PW6B95-D3(BJ)//ωB97X-D3(BJ) gives an intermediate of the gas-phase ligand exchange Ni(Me-amd)2 + SiH2Cl2 → Ni(Me-amd)Cl + SiH2ClN(C(CH3)(NCH3))(CH3) (singlet, with both the old and the new bonds; Me-amd: N,N'-dimethylacetamidinate) (remark: not checked against measurements; spin-contaminated) a ΔH(298 K) relative to separated reactants of -56.2 kJ mol⁻¹.